{"compound": "Ti4NbAl", "space_group": "P3m1", "method": "a learned potential", "height above the crystal of the lowest other structure that a search finds, as a learned potential, and not DFT, relaxes both [meV per atom]": -55}
{"compound": "Cl6 Cs1 Mn4 N1", "space_group": "F-43m", "method": "a learned potential", "height above the crystal of the lowest other structure that a search finds, as a learned potential, and not DFT, relaxes both [meV per atom]": -27}